First-principles data

Formula & Symmetry & System & observed & Method & Remark & Formation enthalpy [eV atom⁻¹] \\
\hline
Au1 O7 Sc1 V2 & C2, no. 5 & - & - & PBEsol & - & -2.31 \\
Bi4 Se3 & C2/m, no. 12 & - & - & rev-vdW-DF2 & - & -0.27 \\
InB4NP4 & R3m & - & - & PBEsol & - & -0.15 \\
Cr1 Ru4 & I4/m, no. 87 & - & - & r2SCAN & - & 0.19 \\
Au2 Cu1 Ga1 & Fm$\bar{3}$m, no. 225 & - & - & r2SCAN & - & -0.09 \\
Hf1 S3 Se1 Ti1 & Cm, no. 8 & - & - & LDA & doubtful: it includes the strain energy of another functional's geometry & -1.58 \\
In1 Ir1 Ta1 Tc1 & P4$_{2}$/mmc, no. 131 & - & - & PBEsol & - & -0.21 \\
C$_{10}$H$_{8}$P$_{3}$O$_{6}$V & C2, no. 5 & - & - & r2SCAN+D3(BJ)-ATM & - & -0.38 \\
Bi2 Ge1 S4 & I$\bar{4}$m2, no. 119 & - & - & PET-OMAD-S (machine-learned potential) & - & -0.27 \\
Al1 Ga1 Se3 Te1 Zn1 & P1, no. 1 & - & - & N12 & - & -0.58 \\
C1 Hf3 N3 Nb1 & Amm2, no. 38 & - & - & TM & - & -1.56 \\
Bi2 O1 S2 & P4/nmm, no. 129 & - & - & rev-vdW-DF2 & doubtful: it includes the strain energy of another functional's geometry & -0.83 \\
Ca4SbAsBr2 & I-4m2 & - & - & r2SCAN & - & -1.76 \\
Nb3 Se8 Ti1 & P$\bar{3}$m1, no. 164 & - & - & rev-vdW-DF2 & - & -0.92 \\
gamma-molybdenum monocarbide & P$\bar{6}$m2, no. 187 & - & formation enthalpy = -8.4 kJ/mol (simple hexagonal, 298 K) & MS2 & - & -0.09 \\
Ag2 Bi3 Cu1 & P3m1, no. 156 & - & - & PET-MAD-S 1.6 (machine-learned potential) & doubtful: it relaxed to a cell whose proportions differ from the given one's by over 8% & 0.26 \\
Ba2MnZn2As2O2 & I4/mmm & spins ferromagnetic & - & PBEsol & - & -1.33 \\
Nb11W & Cmmm & - & - & HSE06 & - & 0.00 \\
Au4 W1 & I4/m, no. 87 & - & - & r2SCAN-L & doubtful: it includes the strain energy of another functional's geometry & 0.47 \\
Cl6 Ga1 In1 Mn1 & P312, no. 149 & spins ferromagnetic & - & HSE06 & doubtful: it includes the strain energy of another functional's geometry & -1.23 \\
Bi1 In1 Ti6 & Pm$\bar{3}$, no. 200 & - & - & LDA & doubtful: it includes the strain energy of another functional's geometry & -0.19 \\
Se7 Te3 Ti2 V3 & P3m1, no. 156 & - & - & rev-vdW-DF2 & - & -0.75 \\
Al1 In2 Sb4 Y1 & I4/mmm, no. 139 & - & - & PET-MAD-S 1.6 (machine-learned potential) & - & -0.28 \\
Ag8 Sn1 & I4/mmm, no. 139 & - & - & vdW-DF2 & - & 0.03 \\